{"formula": "Zn0.67Mg0.33O with 4.17% of anion sites occupied by S, in the layered hexagonal form held flat", "case": "zero pressure, one Zn32Mg16O46S2 SQS", "xc": "r²SCAN+rVV10", "effective coordination number of Zn": 4.3, "mean bond length of Zn [Å]": 2.035, "effective coordination number of Mg": 4.7, "mean bond length of Mg [Å]": 2.032, "effective coordination number of O": 4.5, "mean bond length of O [Å]": 2.030}
{"formula": "H2O(a) → OH(a) + H(a) on the Ru(0001) surface with a preadsorbed fluorine density of 11.8 atoms/nm²", "case": "surface cell area 1.02 nm²", "xc": "RPBE//rev-vdW-DF2", "remark": "not checked against measurements", "reaction energy (each species adsorbed separately) [eV]": 1.76}
{"formula": "cubic yttrium oxide", "case": "defect pair of an Y vacancy and Hf at the Y position, charge -1, spin 1/2, on the Y site with 6 O at a mean 2.28 Å and the Y site with 6 O at a mean 2.28 Å, about C1 symmetry, nucleus: Hf with 6 O at 1.98 to 2.27 Å, part of the defect, 5.67 Å from the atom with the most spin", "xc": "HSE06 hybrid DFT", "remark": "this charge is never the stable one", "net spin on the atom (in its Voronoi cell) [electrons]": 0.000}
{"formula": "NH2-for-Te substitution in a suspended 2H-MoTe2 monolayer", "xc": "dielectric-dependent range-separated hybrid r²SCAN", "remark": "the defect holds the carrier little better than the perfect sheet does; the same atoms are lower as another defect; such values missed their lab check", "transition level above valence band (-1/-2) [eV]": 2.13, "transition level below conduction band (-1/-2) [eV]": -0.23, "transition level relative to the vacuum level (-1/-2) [eV]": -3.27}
{"formula": "(2×1) Ge(100) with one hydrogen atom chemisorbed on each atom of the surface dimers", "case": "etch step (*Ge)2(*GeH)Ge• + ClF3(g) → (*Ge)2(*GeH)GeF + ClF2(g) (the dangling bond taking F from ClF3), 1.28 nm² surface cell", "xc": "r²SCAN+rVV10", "remark": "its k-points omit Γ, so the gap may be too wide", "highest occupied level of the slab (before the step, relative to vacuum) [eV]": -4.93, "lowest unoccupied level of the slab (before the step, relative to vacuum) [eV]": -4.18}
{"formula": "gaseous Al(OAc)", "case": "name: (acetato)aluminium", "xc": "binary-encounter-Bethe (BEB) theory on Hartree-Fock orbitals with an ωB97M-V threshold", "remark": "this method missed its lab check", "peak total electron-impact ionization cross section [Å²]": 9.64}
{"formula": "gallium nitride", "case": "defect pair of Be at the Ga position and B at the Ga position, charge 0, Cs symmetry, local vibrational mode: the 10th highest of 11, in a phonon gap", "xc": "r2SCAN meta-GGA", "remark": "its lab check passed, but had no case like this", "harmonic wavenumber [cm-1]": 438, "harmonic wavenumber (¹⁰B in place of ¹¹B at the defect's B) [cm-1]": 440}
{"formula": "monoclinic HfO2", "sg": "P21/c", "case": "S on O's site next to a vacancy of O, on the O site with 3 Hf neighbours at a mean 2.08 Å and the O site with 3 Hf neighbours at a mean 2.08 Å, net spin 1 μB at charge +3 and 0 μB at charge +2, in a metastable form at charge +2", "xc": "DD-r²SCAN", "remark": "it has rearranged away from the named sites; one charge is never the lowest (negative U); the host also self-traps holes; such values missed their lab check", "vertical emission energy if radiative (hole capture at charge +2) [eV]": 0.47, "vertical photoionization energy (hole release from charge +3) [eV]": 2.85}